Simulation summary

With r²SCAN, we obtain for Ca5P8 (space group C2/m) an orientationally averaged effective hole mass (harmonic average) of 0.649 m₀.

With r²SCAN, we obtain for Cd6MgZnS6Se2 (space group Fmm2) an orientationally averaged effective hole mass (harmonic average) of 0.393 m₀.

With LDA, we obtain for C12O12Ru4S4 (space group I-43m) (remark: doubtful) an orientationally averaged effective hole mass (harmonic average) of 6.191 m₀.

With optB88-vdW+U, we obtain for HgAu2SiSSe3 (space group Cm) (remark: doubtful) an orientationally averaged effective hole mass (harmonic average) of 0.462 m₀.

With GGA-PBEsol, we obtain for Ag2Rb5KBr4 (space group C2/m) (remark: doubtful) an orientationally averaged effective hole mass (harmonic average) of 1.498 m₀.

With r²SCAN, we obtain for KSbN2 (space group Fd-3m) (remark: doubtful) an orientationally averaged effective hole mass (harmonic average) of 1.571 m₀.

Calculations on AuLi3Te2 (space group I4132) with GGA-PBEsol (remark: doubtful) yield an orientationally averaged effective hole mass (harmonic average) of 0.875 m₀.

Calculations on CaSr2B6O12 (space group R-3) (on the lattice of Ba2CaB6O12) with r²SCAN yield an orientationally averaged effective hole mass (harmonic average) of 2.980 m₀ and a median of the energy distribution of optical transitions of 11.94 eV.

With TASK, we obtain for Be2Ge2P3Sb (space group C2) an orientationally averaged effective hole mass (harmonic average) of 0.210 m₀.

Calculations on Ni4ZrHf2Sb4 (space group I-42m) with r²SCAN (remark: doubtful) yield an orientationally averaged effective hole mass (harmonic average) of 0.591 m₀.

With r2SCAN+rVV10, we obtain for cytosine monohydrate (C4H7N3O2) (space group P21/c) an orientationally averaged effective hole mass (harmonic average) of 4.284 m₀.

With r²SCAN, we obtain for ullmannite-type BiIrSe (+1.6% uniaxial strain along [111]) an orientationally averaged effective hole mass (harmonic average) of 0.353 m₀, an elastic strain energy of 2.874 meV per atom and a uniaxial tensile stress (negative in compression) of 2.710 GPa.

Calculations on a sheet of Ge2SeTe (-1.5% uniaxial strain along a shortest lattice vector) with LDA yield an orientationally averaged effective hole mass (harmonic average) of 0.103 m₀, an elastic strain energy of 1.366 meV per atom and a 2D uniaxial stress σ (positive in tension) of -0.674 N/m.

Calculations on InLaS2 (space group R-3m) (-3% biaxial strain in the (0001) plane) with r²SCAN yield an orientationally averaged effective hole mass (harmonic average) of 0.389 m₀, an elastic strain energy of 12.89 meV per atom and a mean in-plane stress (negative in compression) of -2.395 GPa.

Calculations on PbGeBr4 (space group C2/m) with SCAN+rVV10 yield an orientationally averaged effective hole mass (harmonic average) of 1.102 m₀ and an E − E(C2) of 5.45 meV per atom.

Calculations on a sheet of GaIn3Te4 with LDA yield an orientationally averaged effective hole mass (harmonic average) of 2.439 m₀.

Calculations on CdAu2SiS4 (space group I-42m) with r²SCAN (remark: doubtful) yield an orientationally averaged effective hole mass (harmonic average) of 0.278 m₀.

Calculations on NbTa3O10 (space group Cm) (+1.6% biaxial strain in the (001) plane) with r²SCAN (remark: doubtful) yield an orientationally averaged effective hole mass (harmonic average) of 2.206 m₀.

With GGA-PBEsol, we obtain for ZrBiLaBaO6 (space group R3) an orientationally averaged effective hole mass (harmonic average) of 1.706 m₀ and a median of the energy distribution of optical transitions of 6.844 eV.

Calculations on NbTaLa2O8 (space group P2) (+2.25% shear strain between [100] and [010]) with GGA-PBEsol yield an orientationally averaged effective hole mass (harmonic average) of 1.892 m₀, an elastic strain energy of 1.281 meV per atom and a shearing stress of 1.347 GPa.

Calculations on CB4Cl6O (space group R3m) (at 1 GPa) with LDA (remark: doubtful) yield an orientationally averaged effective hole mass (harmonic average) of 5.880 m₀.

Calculations on Li2Ba2SbBi (space group P-6m2) with LDA yield an orientationally averaged effective hole mass (harmonic average) of 0.173 m₀.

Calculations on GaAl4NP4 (space group Imm2) with r²SCAN yield an orientationally averaged effective hole mass (harmonic average) of 0.447 m₀.

With r²SCAN, we obtain for Sr4PbO5 (space group C2/m) (remark: doubtful) an orientationally averaged effective hole mass (harmonic average) of 4.013 m₀.

Calculations on Zn3Se2Te (space group I-4m2) (+3% uniaxial strain along [100], other dimensions held) with r²SCAN yield an orientationally averaged effective hole mass (harmonic average) of 0.261 m₀, a median of the energy distribution of optical transitions of 5.361 eV, an elastic strain energy of 6.608 meV per atom and a uniaxial tensile stress (negative in compression) of 2.893 GPa.

Calculations on SnCd4SiO8 (space group P2/m) (at 1.5 GPa) with LAK yield an orientationally averaged effective hole mass (harmonic average) of 5.798 m₀.

Calculations on C6H8As2 (space group P21/c) (at 8 GPa) with rVV10 yield an orientationally averaged effective hole mass (harmonic average) of 0.329 m₀.

With GGA-PBEsol, we obtain for C2H8Cl2N4Se2Zn (space group P-1) (remark: doubtful) an orientationally averaged effective hole mass (harmonic average) of 4.236 m₀.

Calculations on Ga2AlPS3 (space group Cm) with LDA (remark: doubtful) yield an orientationally averaged effective hole mass (harmonic average) of 0.801 m₀.

Calculations on PtS (space group P42/m) (+0.75% shear strain between [100] and [001]) with r²SCAN (remark: doubtful) yield an orientationally averaged effective hole mass (harmonic average) of 0.699 m₀.

Calculations on Mg2SeS (space group P-4m2) (-1% uniaxial strain along [100]) with HSE (remark: doubtful) yield an orientationally averaged effective hole mass (harmonic average) of 0.645 m₀.

Calculations on CSe2 (space group P42/mnm) with rVV10 (remark: doubtful) yield an orientationally averaged effective hole mass (harmonic average) of 0.950 m₀.